Computed values

Within DFT (r2SCAN), palladium (Fm-3m) (tensile axis ∥ [100], all other σ_ij = 0) (remark: a lower, probably false magnetic state was set aside; past the first instability in r2SCAN) is found to have a distance between the Pd-Pd neighbours that the load stretches most (at 7.5% tensile strain) of 2.833 Å, a distance between the Pd-Pd neighbours that the load stretches most (at 10% tensile strain) of 2.860 Å, a distance between the Pd-Pd neighbours that the load stretches most (at 12.5% tensile strain) of 2.890 Å, a distance between the Pd-Pd neighbours that the load stretches most (at 15% tensile strain) of 2.921 Å, a distance between the Pd-Pd neighbours that the load stretches most (at 17.5% tensile strain) of 2.954 Å and a distance between the Pd-Pd neighbours that the load stretches most (at 20% tensile strain) of 2.988 Å.